{"formula": "an O vacancy with added 2 H near the interface of monoclinic HfO2(001) on amorphous SiO2", "case": "0.5 Å into the monoclinic HfO2 from interface 2", "xc": "DFT-HSE06", "remark": "one site in one model; shallow levels aren't counted; the passivant doesn't stay bonded at the defect; a nearby site is lower; a lower state of another sort isn't counted; includes a wider rearrangement of the stack", "stable charge with the Fermi level at the VBM of monoclinic HfO2 [e]": 4, "stable charge with the Fermi level at the CBM of monoclinic HfO2 [e]": 0.00}